Calculated properties

| formula | symmetry | case | method | remark | result |
|---|---|---|---|---|---|
| Cl at the coincidence interface of Ru(0001) with two sheets of graphene | - | energetically most stable site, solute density 1 per 0.82 nm², commensurate at 13:16 surface cells, rotated through 13.9°, graphene lattice strained by -1% and -1% | r2SCAN+rVV10 | an idealized interface, with no sites tried inside the graphene | minimum Cl-Ru distance from the solute 2.33 Å; minimum Cl-C distance from the solute 2.84 Å; Q_Bader(Cl solute) -0.52 e; Hirshfeld-partitioned magnetic moment of solute Cl 0.00 μB; Voronoi cell volume of the Cl solute 15.5 Å^3 |
| RhSi | Pnma | free-standing 0.84 nm diameter [001] nanowire, 26 atoms per repeat, as Rh13Si13, 300 K, current along the wire | DFT-r2SCAN | not checked against measurements; partly reconstructed from the ideal cut | ballistic quantum conductance at ΔEF = -0.2 eV 2.60 G₀; ballistic quantum conductance at ΔEF = -0.1 eV 3.23 G₀; ballistic quantum conductance at ΔEF = +0.1 eV 2.22 G₀; ballistic quantum conductance at ΔEF = +0.2 eV 1.15 G₀ |
| wurtzite AlN | P63mc | Hf replacing Al neighboring Hf replacing Al, charge 0, spin 1, about Cs symmetry, nucleus: N with 3 Al at 1.84 to 1.88 Å and 1 Hf at 2.05 Å, 2.05 Å from the atom with the most spin, mean of 2 alike | PBEsol on HSE06 geometries | the ground state is unsure | a_iso(¹⁴N) 4.62 MHz; nitrogen-14 anisotropic hyperfine parameter (A∥ − a)/2 0.92 MHz; ¹⁴N nuclear quadrupole coupling constant -1.05 MHz; N↑ − N↓ in the atom's Voronoi cell 0.063 electrons |
| In-Ga-Zn oxide (amorphous, 5:1:6 metal atomic ratio) | - | O atom (bonded to 4 In; 3.20 Å from the defect) at an O vacancy with one H 2.1 Å away (charge -1; as H on metal; the missing O was bonded to 2 In and 2 Zn; the metals nearest to the vacant site are In at 1.4 Å, Zn at 2.2 Å, Zn at 2.6 Å, Zn at 2.7 Å and In at 2.7 Å) | DFT-r2SCAN | not checked against measurements; a learned potential made the glass; the structure isn't a minimum in HSE06; it may ionize in a larger cell; metals trap two of the electrons, and in HSE06 such forms are almost never as stable as charge +1; without the cell's charged background, about 0.2 eV higher per unit of positive charge; with the core hole its sign may differ | ΔEB(O 1s, initial state) with respect to the pristine-film O average 0.02 eV; initial-state O 1s core-level binding energy shift relative to the same atom in the defect-free structure 0.05 eV |
| amorphous oxide of In and Ga in the atomic ratio 1:1 | - | Ga atom (with a share of the trapped electrons; neighbours O at 1.89, 1.91 and 1.93 Å; nearest metal Ga at 2.58 Å; 1.56 Å from the defect) at an O vacancy holding one H (charge -1; as H on metal; the missing O was bonded to 1 In and 2 Ga; nearest metals Ga at 1.6 Å, Ga at 1.6 Å, In at 2.3 Å, In at 3.4 Å and Ga at 3.6 Å) | LAK on r2SCAN geometries | such values missed their lab check; a learned potential made the glass; metals trap two of the electrons, and in HSE06 such forms are almost never as stable as charge +1 | ⁷¹Ga quadrupole coupling constant (C_Q) 25.9 MHz; ηQ 0.62 |
| ZrO2:Be (3.12 cat%) in the monoclinic P21/c phase with compensating V_O on 1.56% of sites | - | epitaxial constraint: polar phase (001), biaxial strain 0%, orientation of lowest energy for this phase, 1 SQS, Zr31BeO63 | DFT-r2SCAN | not checked against measurements | energy above the polar Pca2_1 film -51.0 meV per formula unit |
| protonolysis reaction InHCl2(g) + H2(g) → InH2Cl(g) + HCl(g) | - | - | CCSD(T)//ωB97X-D3(BJ) | the same calculation in ωB97M-V missed its lab check on activation energies; its basis overbinds saddles with such heavy atoms, so the barrier is probably too low | enthalpy of the singlet transition state relative to the separated reactants at 298 K 128.8 kJ/mol |
| diamond cubic Si | - | substitutional Ge neighboring substitutional Se, total spin moment of 1 μB in the +1 charge state and 0 μB in the 0 charge state | DFT-r2SCAN | such values missed their lab check | free-to-bound emission linewidth at 0 K (electron capture in charge state +1) 0.05 eV; luminescence band width at 0 K for capture of a hole by the defect with charge 0 0.05 eV |
| clean RuAl(110) surface | - | ordered monolayer of the thiol C11H24OS (R-SH → RS* + ½ H2, R = 11-hydroxyundecyl), grafting density 5.32 molecules/nm², 2 per simulation cell | optB88-vdW on rev-vdW-DF2 geometries | not checked against measurements; r2SCAN+rVV10's magnetism here may be an artefact | energy of reaction per attached molecule starting from the unfunctionalised substrate and the gas (negative if downhill) -3.35 eV |
| N2H4* decomposition to 2 NH2* on the (10-15) surface of ruthenium already carrying 1.8 cyclopentadienyl (Cp) groups per square nanometer | - | slab area 1.69 × 10⁻¹⁴ cm² per cell | RPBE//rev-vdW-DF2 | not checked against measurements | ΔE of reaction with adsorbates at infinite separation -2.59 eV |
| V_O near the SiO2/GaN(1-100) interface | - | a-SiO2 side, 3.9 Å from interface 1, site with 2 Si nearest neighbors | HISS | one site in one model; the same calculation in HSE06 missed its lab check | thermodynamic charge-state transition energy (+2/0) from the valence band top of GaN 1.32 eV |
| zinc-blende BP | F-43m | Ag in an interstitial position, Δμi = 0 for all elements, relative to the elemental phases | rev-vdW-DF2 with HSE06 band edges | a lower state may be missing; not checked against measurements | formation energy with the Fermi level at midgap 7.88 eV; stable charge state q at midgap EF 1 e |